{"compound": "monoclinic ordered In0.5Al2.5N2P", "space_group": "Cm, #8", "system": "Fe_Al center (site 3 of 5), 1 in 15", "method": "BEEF-vdW", "density of states within about 0.4 eV of the Fermi energy [states/eV per atom]": 0.102, "DOS spin polarization near EF [%]": -34.11, "total magnetization of the cell [μ_B]": 3.744, "largest local spin magnetic moment μ_spin [μ_B]": 3.149}